DFT results

| Compound | Symmetry | Case | Theory | Remark | Result |
|---|---|---|---|---|---|
| RhSn2 | I4/mcm | Sc substituting for Sn, 1 in 16 | optPBE-vdW | doubtful: it includes the strain energy of another functional's geometry | substitution energy E_sub -1.39 eV |
| MgAg3Ga3 | R-3m | (10-11) surface, 12.6 Å film | r2SCAN+SOC | - | calculated electronic band gap 0.00 eV |
| Nb3CN2 | P21 | - | MACE-MPA-0 (machine-learned potential) | - | cell volume per atom 11.0 Å3/atom |
| (101)-oriented Sn2Nb surface | I4/mcm | 10.8-Å-thick slab | DFT-r2SCAN | - | γ_surf 1.00 J m-2 |
| (100)-oriented Al2Hf3 surface | P42/mnm | 7.5-Å-thick slab | r2SCAN+SOC | - | workfunction 3.82 eV |
| IrSr4O6 | R-3c | - | MVS | doubtful: the run may have ended in a false, metastable or unconverged electronic or spin state | magnetization M 0.00 μB per atom |
| Pb7SnSe8 | P-1 | neutral Pb vacancy (site 3 of 4), 32-atom cell, from the pure elements | optB88-vdW | doubtful: it includes the strain energy of another functional's geometry | E_form 1.91 eV |
| Ti2Hf5C7 | P-1 | P_C defect (site 2 of 4), on 1 of 14 sublattice sites | DFT-PBEsol | - | density of states within about 0.4 eV of the Fermi energy 0.173 states/eV per atom |
| Zn2Cu4Si2S6TeSe | Pm | - | TPSSh | - | calculated electronic band gap 1.38 eV |
| Ga2IrLa5 | Pbam | - | DFT-PBEsol | - | formation energy per atom -0.51 eV atom⁻¹ |
| stannite SnZnCu2S4 | - | Be_Zn defect, on 1 of 4 sublattice sites | DFT-HSE06 | doubtful: it includes the strain energy of another functional's geometry | substitution energy E_sub -0.13 eV |
| ZrGe3 | - | (001) film, roughly 10 Å in thickness, outermost Zr sites occupied by Y | DFT-PBEsol | - | workfunction 4.02 eV |